Calculated properties

GaAlP2 [P3m1], (11-20) surface, 5.7 Å film | DFT (LDA) | surface energy γ: 1.01 J/m²
Pd-Au-Al compound PdAuAl4 [R-3m] | DFT (PBE) | formation energy: -0.52 eV atom⁻¹
ordered Ga0.5Al0.5 [Cmmm] | BLYP | DOS near EF (about ±0.2 eV): 0.392 states/eV per atom
TiTaCN(11-20) [R3m], d_slab = 4.6 Å | DFT (r2SCAN) | work function Φ: 3.81 eV
alpha-cristobalite SiO2 [P41212], (001) surface, 8.8 Å film | PBE+D3 | IP: 7.80 eV [lab value: SiO2 (amorphous): ionisation energy = 9.4 eV]
Pt3TeSe5 [P31m], substitutional Ga impurity at the Pt site (Ga_Pt), substitution level 1/9 | DFT (PBE) | DOS near EF (about ±0.4 eV): 0.306 states/eV per atom
Co-Al compound CoAl [R-3m] | DFT (PBEsol) | cell length a: 2.684 Å | lattice parameter c: 11.56 Å | D_calc: 5.933 g/cm³ | mean nearest-neighbor separation: 2.473 Å | minimum interatomic distance: 2.473 Å [lab value: CoAl (B2, Pm-3m): density = 6.14 g/cm³ (from lattice parameters)]
AgCuAl2 [R3m], (11-20) surface, 4.3 Å film | DFT (r2SCAN) (remark: doubtful: it includes the strain energy of another functional's geometry) | surface energy γ: 1.16 J/m²
barium zirconium tin oxide Ba2ZrSnO6 [Fm-3m], neutral Sn on the Zr site (Sn_Zr), 40-atom supercell, referenced to the pure elements | DFT (PBE) | formation energy E_f: 5.78 eV
H2CdO2 [P-3m1], sheet, 4 layers | r2SCAN+D3(BJ) | IP: 4.48 eV
CdGa2GeN4 [I-4], substitutional In impurity at the Cd site (In_Cd), +1.5% (001) epitaxial strain, dopant fraction 1/4 | PET-OMat-S (machine-learned potential) | ΔE_sub: -0.31 eV
Ru-Cu-Al compound Ru2Cu3Al5 [C2/m], (110) face, d_slab = 15.9 Å | DFT (r2SCAN) (remark: doubtful: it includes the strain energy of another functional's geometry) | surface energy γ: 1.89 J/m²
sodium lutetium oxide NaLuO2 [I41/amd], (001) face, d_slab = 5.0 Å | DFT (PBE) | geometric slab thickness excluding atomic radii: 3.049 Å
HT-clinoenstatite MgSiO3(001), d_slab = 9.9 Å | DFT (PBE) | E_vac − E_CBM: 3.17 eV
Ga-Sn compound Ga3Sn, (010)-oriented slab, roughly 8 angstroms thick, using the ordered phase's crystallographic axes, outermost tin atoms replaced by germanium | DFT (PBE) | mean nearest-neighbor separation: 2.625 Å | thickness between the outermost atoms: 5.135 Å | distance from a substituted site to the nearest host atom in the film: 2.607 Å
Cd3Zn3S4Se2 [P3m1] | HSE06@PBE | computed largest eigenvalue gap in the neighborhood of the Fermi level: 1.528 eV | computed HOMO-LUMO gap: 1.528 eV